compound  space group  system  theory  remark  result
rhombohedral Sb(11-20) slab  -  d<sub>slab</sub> = 8.8 Å  DFT-PBE  doubtful  density of electronic states g(E) within roughly 0.2 eV on either side of the Fermi level 0.206 states/eV per atom
β-ZrSi  Cmcm  (110) surface, 7.0 Å film  DFT-PBEsol  -  nearest-neighbor distance averaged over all atoms 2.553 Å; distance between the top and bottom atomic planes of the slab 5.507 Å; shortest interatomic distance d<sub>min</sub> 2.430 Å